At the DD-r²SCANH level, a neutral Hg-on-Cs antisite defect in tetragonal Cs₂PdHgBr₆ [I4/mmm] (40 atoms per supercell) shows a theoretical energy gap between occupied and unoccupied states of 1.410 eV, a total spin moment per cell of 1 μ_B and a highest spin moment of any atom of 0.440 μ_B.
According to PBE0, a Ga atom occupying a Mg lattice site in trigonal BaMg₂FeH₈ [P3̄m1] (sublattice concentration 1/6) has a theoretical energy gap between occupied and unoccupied states of 0.000 eV.
According to optB86b-vdW, Lu substituting for Te (3-fold site) in GeAs2Te4 [R-3m] (1 in 16) has a theoretical energy gap between occupied and unoccupied states of 0.000 eV.
At the hybrid DFT (HSE06) level, a neutral Si interstitial in Zn2SnSiAs4 [I-42m] (32-atom cell) (remark: doubtful: the cell, or its vacuum, may be too small for this result) shows a theoretical energy gap between occupied and unoccupied states of 0.000 eV.
At the r²SCAN0 level, the neutral F interstitial in rhombohedral Si₇CGe₆ [R3] (28 atoms per supercell) shows a theoretical energy gap between occupied and unoccupied states of 0.000 eV.
According to DFT-PBEsol, a Bi atom occupying an In lattice site in wurtzite InAs [P6₃mc] (sublattice concentration 1/18) has a theoretical energy gap between occupied and unoccupied states of 0.000 eV.
According to DFT (LDA), a Cu atom occupying a Zn lattice site in tetragonal Ag₂ZnSnTe₄ [I4̄2m] (sublattice concentration 1/4) has a theoretical energy gap between occupied and unoccupied states of 0.000 eV.
At the DFT (LDA) level, a neutral H interstitial in Cd4Hg2Se5Te [P3m1] (48-atom cell) shows a theoretical energy gap between occupied and unoccupied states of 0.000 eV.
At the hybrid DFT (HSE06) level, In substituting for Sn (9-fold site) in Sr3Ga2Sn3 [P21/m] (1 in 12) shows a theoretical energy gap between occupied and unoccupied states of 0.000 eV.
According to DFT-PBEsol, a neutral vacancy on the Cl sublattice in trigonal RbLiTeCl₆ [P312] (27 atoms per supercell) has a theoretical energy gap between occupied and unoccupied states of 0.610 eV.
According to hybrid DFT (HSE06), a S atom occupying a N lattice site in tetragonal CaPdBN [P4/nmm] (sublattice concentration 1/8) (remark: doubtful: the cell isn't fully relaxed) has a theoretical energy gap between occupied and unoccupied states of 0.000 eV.
At the DFT (r2SCAN) level, a neutral Si interstitial in HfSiS [P4/nmm] (24-atom cell) shows a theoretical energy gap between occupied and unoccupied states of 0.000 eV.
According to DFT (LDA), a Cs atom occupying a Rb lattice site in orthorhombic Rb₂CoS₂ [Ibam] (sublattice concentration 1/12) (remark: not the ground state) has a theoretical energy gap between occupied and unoccupied states of 0.000 eV.
According to HISS, stannite Cu2CdSnSe4 [I-42m] has a theoretical energy gap between occupied and unoccupied states of 1.194 eV.
At the DFT-PBEsol level, a Bi atom occupying a Cu lattice site in stannite Cu₂ZnGeS₄ (sublattice concentration 1/10) shows a theoretical energy gap between occupied and unoccupied states of 0.000 eV.
According to DFT-PBEsol, Ir substituting for Ru in Y3RuO7 [C2221] (1 in 4) (remark: not the ground state; doubtful: the cells may be in different spin or electronic states, so their differences needn't come from the stated change) has a theoretical energy gap between occupied and unoccupied states of 0.165 eV.
According to HSE12, a neutral vacancy on the Ge sublattice (site 2 of 2) in tetragonal LaGe₂NbO₈ [I4̄] (60 atoms per supercell) has a theoretical energy gap between occupied and unoccupied states of 2.784 eV, a total spin moment per cell of 4 μ_B and a highest spin moment of any atom of 0.565 μ_B.
At the DFT (LDA) level, Re substituting for Si in cubic CaSiO3 perovskite [Pm-3m] (1 in 8) shows a theoretical energy gap between occupied and unoccupied states of 0.807 eV.
According to DSH, a N atom occupying an O lattice site (site 1 of 3) in monoclinic CsNbP₂O₈ [C2/m] (sublattice concentration 1/24) has a theoretical energy gap between occupied and unoccupied states of 4.293 eV, a total spin moment per cell of 1 μ_B and a highest spin moment of any atom of 0.574 μ_B.
According to CAM-B3LYP, a F atom occupying an O lattice site (3-fold site) in orthorhombic CsOsNO₃ [Pnma] (sublattice concentration 1/12) has a theoretical energy gap between occupied and unoccupied states of 5.834 eV, a total spin moment per cell of 1 μ_B and a highest spin moment of any atom of 0.319 μ_B.
According to DFT (r2SCAN), trigonal In₂Ga₆N₇As [P3m1] has a theoretical energy gap between occupied and unoccupied states of 0.000 eV.
At the HISS level, a Mg atom occupying a Mn lattice site in monoclinic CaMnF₅ [C2/c] (sublattice concentration 1/4) (remark: not the ground state) shows a theoretical energy gap between occupied and unoccupied states of 0.973 eV, a total spin moment per cell of 11 μ_B and a highest spin moment of any atom of 3.341 μ_B.
According to DFT (r2SCAN), a neutral vacancy on the At sublattice in cubic TlAt [Fm3̄m] (32 atoms per supercell) has a theoretical energy gap between occupied and unoccupied states of 0.000 eV.
According to hybrid DFT (HSE06), a neutral Si vacancy in Sn2GeSi3N8 [R3m] (28-atom cell) (remark: doubtful: the k-mesh, or the interpolation on it, may be too coarse) has a theoretical energy gap between occupied and unoccupied states of 0.000 eV.